Computed values

When the Mo3Ge/c-BN (001) interface is calculated with r2SCAN with HSE06 band edges (remark: this method failed its lab check), the n-type SBH is 3.52 eV and the p-type SBH is 2.26 eV.